{"compound": "Sr2Ca3LaTe6", "space_group": "C2/m", "method": "DFT-r2SCAN", "electronic density of states near the Fermi level (within about 0.4 eV) [states/eV per atom]": 0.295}
{"compound": "hilgardite-1A (Ca₂H₂B₅O₁₀Cl)", "space_group": "P1", "system": "neutral H monovacancy (site 1 of 2), 40-site supercell, all Δμ = 0 relative to the elemental phases", "method": "LAK", "remark": "doubtful: it includes the strain energy of another functional's geometry", "formation enthalpy [eV]": 3.0}
{"compound": "Ti3GaC", "space_group": "P4/mbm", "method": "DFT-PBEsol", "electronic density of states near the Fermi level (within about 0.2 eV) [states/eV per atom]": 0.603}
{"compound": "monoclinic Ba₂SnBi₂", "space_group": "C2/m", "method": "DFT-PBEsol", "V/N [Å³ per atom]": 38}
{"compound": "rhombohedral InGa₃PAs₃", "space_group": "R3m", "system": "Cd-on-In substitution, 1 of 4 replaced", "method": "PET-OMat-S (machine-learned potential)", "substitution energy [eV]": 0.5}
{"compound": "orthorhombic KCaClBr₂ (100) surface", "space_group": "Cmcm", "system": "thickness t = 8.4 Å", "method": "DFT-HSE06", "specific surface energy [J/m^2]": 0.3}
{"compound": "WMo3S2Se6", "space_group": "Pm", "system": "neutral Mo vacancy (site 3 of 3), 24-atom cell, from the pure elements", "method": "DFT-HSE06", "remark": "doubtful: it includes the strain energy of another functional's geometry", "formation enthalpy [eV]": 6.1}
{"compound": "rhombohedral BaSrSbI", "space_group": "R3m", "method": "DFT-r2SCAN", "hole effective mass (harmonic mean over directions) [mₑ]": 0.672}
{"compound": "CaTlBr3", "space_group": "P21/m", "system": "sheet, 2 layers", "method": "DFT-HSE06", "theoretical bandgap [eV]": 4.7}
{"compound": "trigonal ScSiTe₃", "space_group": "P3̄1m", "system": "2D sheet, 2 monolayers", "method": "HSE06+D3", "cleavage energy [J/m^2]": 0.2}
{"compound": "Ca2NiSi3", "space_group": "P-62m", "method": "DFT-PBEsol", "formation energy per atom [eV/atom]": -0.5}
{"compound": "tetragonal Cs₂SnBr₂Cl₄", "space_group": "I4/mmm", "method": "r²SCAN+D3(BJ)", "remark": "doubtful: the result may have an error that comes from the set-up or the analysis", "theoretical largest eigenvalue gap in the neighborhood of the Fermi level [eV]": 2.640}